First-principles data

[dielectric-dependent range-separated hybrid r²SCAN] a vacancy of In in free-standing monolayer InSe: most stable charge with Fermi level in mid gap = -1 e, highest stable charge = 1 e, lowest stable charge = -1 e
[dielectric-dependent range-separated hybrid r²SCAN] substitutional Ti on the W site with an adjacent H adatom in freestanding single-layer 2H-WSe2: most stable charge with Fermi level in mid gap = -1 e, highest stable charge = 1 e, lowest stable charge = -1 e
[dielectric-dependent range-separated hybrid r²SCAN] single F adatom on a freestanding 1T-PtSe2 monolayer: most stable charge with Fermi level in mid gap = 0.00 e, highest stable charge = 1 e, lowest stable charge = -1 e
[rev-vdW-DF2] OH_Se in free-standing monolayer 1T-HfSe2: most stable charge with Fermi level in mid gap = 1 e
[rev-vdW-DF2] Hf_Zr point defect in suspended monolayer 1T-ZrS2: most stable charge with Fermi level in mid gap = 0.00 e
[rev-vdW-DF2] Bi_N in free-standing monolayer h-BN: most stable charge with Fermi level in mid gap = 0.00 e
[HSE] In substitutional at the Mo site of freestanding single-layer 2H-MoS2: most stable charge with Fermi level in mid gap = 0.00 e, highest stable charge = 1 e, lowest stable charge = -1 e
[rev-vdW-DF2] S at the Mo site of a free-standing 2H-phase Janus MoSSe monolayer: most stable charge with Fermi level in mid gap = 0.00 e
[rev-vdW-DF2] monolayer penta-PdSe2 (free-standing) containing Pd_Se: most stable charge with Fermi level in mid gap = 0.00 e
[r²SCAN+rVV10] Si-substitutional W in freestanding ML WSi2N4: most stable charge with Fermi level in mid gap = 0.00 e
[HSE] Pt on Se's site in free-standing monolayer 2H-MoSe2: most stable charge with Fermi level in mid gap = 0.00 e, highest stable charge = 0.00 e, lowest stable charge = -1 e
[r²SCAN+rVV10] Mo substitutional at the S site of freestanding single-layer 2H-WS2: most stable charge with Fermi level in mid gap = 0.00 e
[HSE] Ir on Pt's site in free-standing monolayer 1T-PtS2: most stable charge with Fermi level in mid gap = -1 e, highest stable charge = 0.00 e, lowest stable charge = -1 e
[dielectric-dependent range-separated hybrid r²SCAN] vacancy of Hf beside a vacancy of S in free-standing monolayer 1T-HfS2: most stable charge with Fermi level in mid gap = 0.00 e, highest stable charge = 2 e, lowest stable charge = -2 e
[HSE] single-atom Au adsorbate on free-standing puckered SnSe monolayer: most stable charge with Fermi level in mid gap = 1 e, highest stable charge = 1 e, lowest stable charge = -1 e
[r²SCAN+rVV10] single In atom adsorbed on suspended single-layer black phosphorus: most stable charge with Fermi level in mid gap = 1 e
[rev-vdW-DF2] O_S point defect in suspended monolayer 1T-SnS2: most stable charge with Fermi level in mid gap = 0.00 e
[rev-vdW-DF2] adsorbed hydrogen atom on freestanding single-layer arsenene (β phase): most stable charge with Fermi level in mid gap = 0.00 e
[r²SCAN+rVV10] C on S's site in free-standing monolayer GeS (puckered): most stable charge with Fermi level in mid gap = 0.00 e
[dielectric-dependent range-separated hybrid r²SCAN] Sn_ad on free-standing ML 2H-MoTe2 (remark: a charge is only barely stable): most stable charge with Fermi level in mid gap = 0.00 e, highest stable charge = 2 e, lowest stable charge = -1 e
[rev-vdW-DF2] O-substitutional C in freestanding ML BiOCl (remark: a further charge may be stable): most stable charge with Fermi level in mid gap = 2 e
[rev-vdW-DF2] W substitutional at the Te site of freestanding single-layer 2H-WTe2: most stable charge with Fermi level in mid gap = 0.00 e
[rev-vdW-DF2] Ga-substitutional Zn in freestanding ML GaSe: most stable charge with Fermi level in mid gap = -1 e
[r²SCAN+rVV10] a vacancy on an outer site of N in free-standing monolayer MoSi2N4: most stable charge with Fermi level in mid gap = 0.00 e